Relaxed structures from a DFT study of interstitial H at the Ga core of the 30° Shockley partial in GaP (F-43m)

They can include metastable forms and reference structures, such as a clean host or a free molecule. Learned potentials proposed many of the starting structures, and made any amorphous part.

The defect in the dipole's cell (Ga288HP288, charge +1), relaxed in r2SCAN:
577
Lattice="20.6184 -18.908 0.9328 19.5518 18.908 -0.8187 0 0 15.4207" pbc="T T T"
P 12.014 9.043 -0.344
Ga 27.618 9.831 -0.274
P 16.533 5.895 -0.175
Ga 25.436 6.674 -0.193
P 18.739 9.032 -0.158
P 25.409 9.03 -0.199
Ga 14.26 9.817 -0.226
Ga 20.966 9.814 -0.151
P 14.287 12.185 -0.204
P 21.068 2.742 -0.064
Ga 16.597 3.539 -0.11
Ga 23.283 3.531 -0.088
P 23.22 5.888 -0.142
Ga 18.764 6.673 -0.143
P 20.969 12.174 -0.12
Ga 16.53 12.963 -0.129
Ga 23.189 12.959 -0.145
P 23.212 15.319 -0.075
Ga 21.177 0.384 0.047
P 16.595 15.328 -0.046
Ga 18.838 16.131 -0.021
P 12.471 -0.442 0.14
Ga 14.626 0.396 0.053
Ga 25.826 -2.749 0.231
Ga 12.493 -2.808 0.277
P 28.165 -6.675 0.388
P 30.407 -3.458 0.389
Ga 10.315 -6.058 0.451
Ga 30.404 -5.854 0.48
P 10.346 -3.744 0.456
P 8.069 -6.737 0.571
Ga 5.864 -2.789 0.687
H 31.802 0.197 0.681
Ga 32.681 -2.796 0.777
P 5.908 -0.412 0.822
Ga 3.761 0.425 0.927
P 33.013 -0.426 1.127
P 39.646 -0.407 1.062
Ga 37.45 0.406 1.118
P 4.06 2.773 1.154
Ga 6.331 3.542 1.218
P 6.385 5.904 1.318
Ga 33.178 3.61 1.434
P 33.201 5.955 1.471
Ga 8.639 6.659 1.5
P 9.215 -0.602 1.615
P 10.986 2.696 1.625
P 30.956 2.907 1.617
Ga 28.753 6.733 1.612
P 28.742 9.077 1.633
Ga 10.893 9.852 1.559
Ga 13.213 3.529 1.733
P 13.161 5.891 1.658
P 26.557 5.903 1.728
Ga 15.4 6.675 1.738
P 15.385 9.038 1.715
Ga 24.298 9.812 1.737
P 17.723 2.746 1.841
P 24.403 2.747 1.845
Ga 26.608 3.543 1.785
P 19.883 5.888 1.793
Ga 22.105 6.671 1.785
P 22.078 9.029 1.773
Ga 17.622 9.817 1.767
P 17.638 12.18 1.8
P 24.294 12.169 1.764
Ga 19.869 12.967 1.818
P 28.86 -0.407 1.893
Ga 24.529 0.39 1.939
Ga 19.946 3.53 1.852
P 19.92 15.329 1.898
Ga 22.147 16.129 1.881
P 15.649 -0.4 2.033
P 22.321 -0.405 1.976
Ga 11.306 0.373 1.994
Ga 17.859 0.391 1.992
P 18.015 -16.137 2.118
Ga 20.242 -15.34 2.087
P 20.233 -3.544 2.108
Ga 15.777 -2.758 2.133
Ga 22.456 -2.762 2.111
P 20.299 -12.98 2.163
Ga 15.868 -12.178 2.217
Ga 22.531 -12.196 2.174
P 15.867 -9.824 2.243
P 22.551 -9.834 2.202
Ga 24.787 -9.054 2.246
Ga 18.09 -9.042 2.201
P 18.066 -6.685 2.186
P 24.778 -6.69 2.221
Ga 20.29 -5.903 2.172
P 13.572 -3.561 2.221
P 26.974 -3.538 2.202
Ga 13.612 -5.92 2.262
Ga 27.014 -5.903 2.291
Ga 9.19 -2.89 2.307
Ga 29.209 -2.73 2.263
P 29.278 -9.867 2.392
Ga 11.418 -9.073 2.371
P 11.404 -6.724 2.398
P 31.53 -6.671 2.444
Ga 6.956 -5.96 2.511
Ga 30.729 0.773 2.521
Ga 33.783 -5.922 2.644
P 6.974 -3.609 2.561
Ga 7.216 0.391 2.629
P 33.83 -3.549 2.72
Ga 36.096 -2.777 2.813
P 2.735 -0.409 2.86
Ga 0.542 0.405 2.915
P 36.273 -0.404 2.999
P 7.5 2.709 3.133
Ga 34.1 0.456 3.183
P 34.244 2.806 3.342
Ga 32.1 6.726 3.424
Ga 9.78 3.443 3.478
P 9.774 5.834 3.459
P 29.856 6.033 3.547
P 12.014 9.041 3.512
Ga 29.874 3.719 3.576
Ga 12.013 6.66 3.561
Ga 14.257 9.825 3.629
Ga 27.63 9.836 3.578
P 14.35 2.741 3.703
P 27.724 2.757 3.71
Ga 16.587 3.528 3.749
P 16.527 5.888 3.681
P 23.227 5.891 3.711
Ga 18.76 6.67 3.713
Ga 25.442 6.684 3.661
P 18.74 9.032 3.697
P 25.415 9.04 3.655
Ga 20.969 9.817 3.704
P 14.277 12.196 3.653
P 20.98 12.18 3.734
Ga 16.52 12.971 3.725
Ga 23.205 12.969 3.708
P 21.073 2.743 3.788
Ga 23.285 3.532 3.766
P 16.571 15.337 3.809
P 23.258 15.334 3.777
Ga 18.813 16.131 3.833
P 19.002 -0.403 3.911
P 25.59 -0.411 3.912
Ga 14.474 0.391 3.931
Ga 21.207 0.387 3.894
Ga 27.772 0.373 3.853
P 21.336 -16.137 4.008
Ga 23.576 -15.339 4.021
Ga 19.113 -2.759 4.027
P 12.231 -0.418 4.038
Ga 16.923 -15.333 4.065
P 16.963 -12.974 4.132
P 23.642 -12.979 4.105
Ga 19.189 -12.189 4.098
P 19.2 -9.829 4.127
Ga 21.428 -9.048 4.126
P 21.41 -6.688 4.108
Ga 16.953 -5.905 4.116
Ga 23.641 -5.911 4.134
P 23.585 -3.552 4.062
P 16.901 -3.548 4.056
Ga 12.44 -2.772 4.136
Ga 25.813 -2.763 4.098
Ga 25.885 -12.201 4.169
P 25.915 -9.834 4.187
Ga 14.76 -9.048 4.183
P 14.738 -6.695 4.174
P 28.169 -6.671 4.245
P 12.547 -9.842 4.266
Ga 28.159 -9.051 4.294
Ga 10.26 -5.901 4.314
Ga 30.41 -5.848 4.338
P 10.222 -3.511 4.325
P 30.436 -3.453 4.254
P 8.061 -6.719 4.426
Ga 5.937 -2.79 4.535
P 6.189 -0.423 4.631
Ga 32.722 -2.751 4.662
Ga 3.944 0.397 4.747
P 39.562 -0.406 4.915
Ga 30.993 0.635 4.948
Ga 37.361 0.403 4.98
P 4.092 2.76 4.998
P 33.043 -0.417 5.089
Ga 6.349 3.531 5.058
P 6.395 5.898 5.162
Ga 33.185 3.638 5.307
P 33.207 5.976 5.341
Ga 8.644 6.659 5.348
Ga 10.894 9.855 5.414
P 10.944 2.672 5.504
P 30.983 2.909 5.467
P 13.15 5.874 5.518
Ga 28.747 6.745 5.501
P 28.74 9.086 5.497
Ga 13.194 3.505 5.598
Ga 26.599 3.548 5.628
P 19.885 5.887 5.646
P 26.552 5.907 5.584
Ga 15.392 6.667 5.592
Ga 22.107 6.669 5.638
P 15.382 9.033 5.566
P 22.078 9.027 5.627
Ga 17.619 9.815 5.619
Ga 24.297 9.807 5.593
P 17.638 12.179 5.647
P 24.289 12.163 5.625
P 17.728 2.746 5.693
P 24.395 2.747 5.701
Ga 19.95 3.529 5.705
Ga 19.87 12.968 5.666
P 19.923 15.331 5.737
Ga 22.152 16.136 5.718
P 15.671 -0.405 5.83
P 22.296 -0.407 5.848
P 29.022 -0.359 5.766
Ga 17.875 0.391 5.813
Ga 24.494 0.389 5.829
Ga 20.228 -15.339 5.944
P 17.998 -16.139 5.978
P 20.292 -12.979 6.019
Ga 22.524 -12.189 6.03
P 18.065 -6.683 6.047
Ga 20.289 -5.903 6.031
P 13.575 -3.566 6.043
P 20.229 -3.545 5.969
Ga 15.779 -2.763 5.972
Ga 22.45 -2.763 5.972
Ga 11.176 0.364 6.043
Ga 15.873 -12.17 6.078
P 15.87 -9.818 6.105
P 22.55 -9.829 6.057
Ga 18.091 -9.039 6.061
Ga 24.787 -9.049 6.103
P 24.783 -6.684 6.076
Ga 13.616 -5.924 6.102
Ga 27.021 -5.893 6.147
P 26.989 -3.524 6.058
Ga 29.227 -2.7 6.11
P 29.28 -9.867 6.245
Ga 11.418 -9.076 6.195
P 11.407 -6.729 6.19
P 31.53 -6.67 6.302
Ga 6.95 -5.972 6.378
Ga 9.159 -2.888 6.375
Ga 33.78 -5.914 6.511
P 6.951 -3.625 6.454
P 33.826 -3.547 6.604
P 2.759 -0.4 6.642
Ga 36.09 -2.768 6.684
Ga 0.553 0.405 6.711
Ga 7.086 0.409 6.681
P 36.272 -0.403 6.913
P 7.463 2.738 7.01
P 9.158 -0.597 7.06
Ga 34.074 0.429 7.06
P 34.242 2.791 7.202
Ga 9.758 3.464 7.346
P 9.766 5.846 7.317
Ga 32.085 6.741 7.289
Ga 29.876 3.619 7.423
P 29.868 5.969 7.399
Ga 12.01 6.664 7.416
P 12.015 9.043 7.366
Ga 27.618 9.833 7.438
P 16.533 5.895 7.534
Ga 25.436 6.675 7.52
P 18.739 9.033 7.55
P 25.409 9.031 7.512
Ga 14.26 9.82 7.483
P 14.287 12.187 7.505
P 14.373 2.741 7.555
P 21.068 2.742 7.647
P 27.702 2.777 7.558
Ga 16.597 3.539 7.6
Ga 23.282 3.531 7.625
P 23.22 5.888 7.569
Ga 18.764 6.674 7.566
Ga 20.966 9.814 7.558
P 20.969 12.175 7.588
Ga 16.53 12.967 7.577
Ga 23.19 12.959 7.563
P 23.212 15.319 7.632
P 25.652 -0.396 7.743
Ga 27.853 0.425 7.659
P 16.595 15.329 7.657
Ga 18.837 16.132 7.684
P 18.963 -0.4 7.775
Ga 14.627 0.396 7.763
Ga 21.175 0.384 7.76
P 21.341 -16.138 7.852
Ga 16.91 -15.336 7.928
Ga 23.582 -15.343 7.862
P 16.884 -3.543 7.914
P 23.593 -3.545 7.916
Ga 19.1 -2.757 7.883
Ga 25.821 -2.751 7.948
P 12.472 -0.442 7.851
P 16.964 -12.976 7.991
P 23.644 -12.982 7.95
Ga 19.188 -12.19 7.957
Ga 25.89 -12.211 8.017
P 19.203 -9.83 7.983
P 25.916 -9.841 8.04
Ga 14.749 -9.043 8.041
Ga 21.431 -9.046 7.983
P 14.723 -6.687 8.033
P 21.415 -6.687 7.964
Ga 16.942 -5.901 7.973
Ga 23.646 -5.905 7.988
Ga 12.493 -2.808 7.987
P 12.526 -9.816 8.126
Ga 28.158 -9.055 8.148
P 28.167 -6.674 8.101
P 30.426 -3.456 8.109
Ga 10.315 -6.059 8.161
Ga 30.406 -5.845 8.194
P 10.346 -3.744 8.166
P 8.069 -6.736 8.282
Ga 5.864 -2.79 8.395
Ga 32.695 -2.705 8.529
P 5.909 -0.413 8.527
Ga 3.762 0.425 8.629
P 39.647 -0.407 8.761
Ga 37.448 0.4 8.816
P 32.866 -0.356 8.932
P 4.061 2.773 8.862
Ga 6.331 3.542 8.927
P 6.385 5.904 9.028
Ga 33.165 3.612 9.16
P 33.201 5.958 9.19
Ga 8.64 6.659 9.21
P 9.214 -0.602 9.324
P 10.986 2.696 9.335
P 30.955 2.89 9.337
Ga 28.751 6.74 9.335
P 28.741 9.083 9.347
Ga 10.894 9.854 9.269
Ga 13.213 3.529 9.443
P 13.162 5.89 9.368
P 26.556 5.905 9.441
Ga 15.401 6.674 9.447
P 15.387 9.036 9.422
Ga 24.298 9.813 9.448
Ga 26.606 3.545 9.5
P 19.882 5.889 9.503
Ga 22.105 6.672 9.496
P 22.078 9.03 9.483
Ga 17.623 9.816 9.475
P 17.64 12.178 9.505
P 24.293 12.17 9.474
Ga 19.87 12.966 9.526
P 28.888 -0.391 9.611
P 17.722 2.746 9.552
P 24.401 2.747 9.557
Ga 19.945 3.53 9.562
P 19.922 15.328 9.603
Ga 22.149 16.129 9.589
P 15.649 -0.4 9.744
P 22.318 -0.405 9.689
Ga 11.305 0.373 9.704
Ga 17.859 0.392 9.703
Ga 24.525 0.389 9.659
P 18.016 -16.141 9.827
Ga 20.24 -15.341 9.795
P 20.231 -3.544 9.819
Ga 15.777 -2.758 9.844
Ga 22.454 -2.761 9.823
P 20.298 -12.981 9.872
Ga 15.866 -12.176 9.932
Ga 22.53 -12.196 9.884
P 22.55 -9.834 9.912
Ga 18.089 -9.042 9.913
P 18.066 -6.684 9.897
P 24.777 -6.691 9.931
Ga 20.29 -5.902 9.883
P 13.572 -3.56 9.932
P 26.972 -3.539 9.913
P 15.868 -9.823 9.955
Ga 24.786 -9.054 9.956
Ga 13.612 -5.919 9.974
Ga 27.012 -5.901 10.001
Ga 9.19 -2.89 10.017
Ga 29.201 -2.713 9.956
Ga 30.942 0.629 9.955
P 29.279 -9.867 10.102
Ga 11.417 -9.07 10.086
P 11.404 -6.722 10.111
P 31.534 -6.671 10.154
Ga 6.955 -5.959 10.222
P 6.973 -3.608 10.271
Ga 7.213 0.39 10.338
Ga 33.787 -5.919 10.354
P 33.845 -3.554 10.431
Ga 36.11 -2.78 10.524
P 2.745 -0.41 10.563
Ga 0.554 0.406 10.612
P 36.345 -0.419 10.722
Ga 34.155 0.366 10.819
P 7.499 2.709 10.843
P 34.255 2.754 11.037
Ga 32.096 6.725 11.138
Ga 9.779 3.443 11.188
P 9.774 5.833 11.169
P 12.015 9.039 11.222
Ga 29.883 3.701 11.272
P 29.858 6.022 11.257
Ga 12.012 6.659 11.271
Ga 14.259 9.817 11.337
Ga 27.628 9.839 11.292
P 14.349 2.741 11.413
P 27.726 2.76 11.417
P 16.527 5.888 11.391
P 23.226 5.892 11.422
Ga 18.76 6.671 11.423
Ga 25.441 6.686 11.371
P 18.74 9.032 11.407
P 25.414 9.042 11.366
Ga 20.968 9.818 11.414
P 14.284 12.185 11.357
P 20.979 12.18 11.444
Ga 16.526 12.961 11.434
Ga 23.204 12.969 11.419
Ga 27.798 0.379 11.55
P 21.071 2.744 11.499
Ga 16.587 3.528 11.46
Ga 23.283 3.533 11.477
P 16.586 15.323 11.515
P 23.257 15.334 11.488
Ga 18.824 16.127 11.543
P 19.001 -0.402 11.623
P 25.605 -0.405 11.622
Ga 14.473 0.391 11.642
Ga 21.206 0.388 11.606
P 21.338 -16.136 11.715
Ga 23.577 -15.339 11.729
Ga 19.113 -2.759 11.738
P 12.23 -0.418 11.749
Ga 16.91 -15.343 11.771
P 16.964 -12.981 11.841
P 23.643 -12.979 11.814
Ga 19.188 -12.192 11.808
P 19.2 -9.831 11.837
Ga 21.428 -9.048 11.836
P 21.41 -6.688 11.819
Ga 16.953 -5.905 11.827
Ga 23.641 -5.909 11.844
P 23.585 -3.55 11.772
P 16.9 -3.548 11.767
Ga 12.439 -2.771 11.847
Ga 25.812 -2.756 11.805
Ga 25.886 -12.2 11.879
P 25.916 -9.833 11.897
Ga 14.759 -9.048 11.894
P 14.738 -6.695 11.885
P 12.546 -9.842 11.979
Ga 28.16 -9.049 12.003
P 28.172 -6.669 11.953
Ga 10.259 -5.899 12.026
Ga 30.412 -5.839 12.043
P 10.221 -3.509 12.037
P 30.443 -3.447 11.95
P 8.059 -6.717 12.138
Ga 5.936 -2.789 12.246
P 6.188 -0.422 12.342
Ga 32.736 -2.743 12.36
Ga 31.016 0.627 12.44
Ga 3.943 0.398 12.458
P 39.609 -0.412 12.624
Ga 37.424 0.404 12.67
P 4.091 2.76 12.709
P 33.071 -0.418 12.767
Ga 6.349 3.531 12.768
P 6.395 5.898 12.872
Ga 33.19 3.611 12.985
P 33.212 5.956 13.044
P 30.994 2.87 13.146
Ga 8.644 6.659 13.058
Ga 10.894 9.855 13.122
P 10.943 2.672 13.215
P 13.15 5.874 13.228
Ga 28.75 6.74 13.205
P 28.74 9.082 13.208
Ga 13.193 3.505 13.308
Ga 26.598 3.549 13.326
P 26.552 5.908 13.293
Ga 15.392 6.665 13.303
Ga 22.106 6.67 13.348
P 15.382 9.03 13.278
P 22.076 9.028 13.338
Ga 17.62 9.813 13.331
Ga 24.296 9.808 13.304
P 24.288 12.164 13.336
P 29.071 -0.34 13.449
P 17.727 2.746 13.404
P 24.395 2.747 13.411
Ga 19.949 3.53 13.416
P 19.884 5.888 13.357
P 17.639 12.176 13.361
Ga 19.871 12.967 13.379
Ga 22.153 16.136 13.431
P 15.67 -0.405 13.541
Ga 17.874 0.391 13.524
Ga 24.5 0.389 13.532
P 19.925 15.33 13.452
P 22.3 -0.407 13.558
P 18.007 -16.139 13.682
Ga 20.233 -15.337 13.652
P 20.296 -12.978 13.728
Ga 22.527 -12.188 13.74
Ga 20.289 -5.903 13.741
P 20.229 -3.545 13.68
Ga 15.779 -2.763 13.683
Ga 22.451 -2.762 13.681
Ga 15.872 -12.175 13.783
P 15.87 -9.821 13.814
P 22.551 -9.828 13.767
Ga 18.091 -9.041 13.77
Ga 24.789 -9.047 13.813
P 18.065 -6.684 13.758
P 24.785 -6.682 13.786
Ga 13.616 -5.924 13.813
P 13.575 -3.566 13.753
P 26.993 -3.522 13.762
Ga 29.225 -2.679 13.789
Ga 11.175 0.364 13.754
Ga 11.417 -9.075 13.905
P 11.406 -6.728 13.901
Ga 27.023 -5.89 13.853
P 29.281 -9.868 13.955
P 31.531 -6.67 14.008
Ga 6.949 -5.97 14.09
Ga 9.157 -2.887 14.086
Ga 33.788 -5.933 14.212
P 6.949 -3.624 14.165
P 33.844 -3.568 14.291
Ga 36.11 -2.788 14.387
P 2.766 -0.401 14.36
Ga 0.564 0.406 14.432
Ga 7.084 0.409 14.394
P 36.362 -0.426 14.599
Ga 34.204 0.415 14.653
P 7.462 2.738 14.721
P 9.156 -0.596 14.772
P 34.252 2.775 14.897
P 9.766 5.846 15.027
Ga 32.088 6.732 14.984
Ga 9.757 3.463 15.057
Ga 29.879 3.596 15.089
P 29.873 5.952 15.101
Ga 12.009 6.663 15.127
Ga 27.871 0.432 15.326
P 14.372 2.741 15.266
P 27.702 2.779 15.259
P 25.666 -0.394 15.446
P 18.963 -0.4 15.485
P 21.343 -16.137 15.563
Ga 16.917 -15.337 15.631
Ga 23.583 -15.342 15.574
P 16.883 -3.543 15.624
P 23.597 -3.543 15.625
Ga 19.1 -2.757 15.593
P 16.966 -12.977 15.697
P 23.645 -12.982 15.661
Ga 19.19 -12.19 15.665
Ga 25.89 -12.211 15.727
P 19.204 -9.83 15.693
Ga 14.748 -9.046 15.749
Ga 21.432 -9.046 15.693
P 14.723 -6.689 15.742
P 21.417 -6.686 15.674
Ga 16.942 -5.902 15.683
Ga 23.648 -5.904 15.698
P 12.526 -9.823 15.833
P 25.916 -9.841 15.75
Ga 28.158 -9.056 15.857
